DFT results

| Crystal | Space group | Theory | Theoretical band gap [eV] | measured |
|---|---|---|---|---|
| Rb4SrU3O12 | Im-3m | DFT-HSE06 | 3.90 | - |
| ZnPu2F8 | C2/m, No. 12 | DFT-HSE06 | 3.72 | - |
| MgSnF4 | C2/c | DFT-HSE06 | 4.56 | - |
| EuAsO2I | P21/m, No. 11 | DFT-HSE06 | 2.31 | - |
| LaAl3Ge3 | R-3, No. 148 | DFT-HSE06 | 0.00 | - |
| C12H14N4O6 | P-1 | DFT-HSE06 | 3.63 | - |
| CsAsP2O8 | P-3 | DFT-HSE06 | 5.47 | - |
| nickel monoboride | I41/amd, No. 141 | DFT-r2SCAN | 0.00 | NiB (Cmcm): band gap = 0 eV (metallic, no gap) |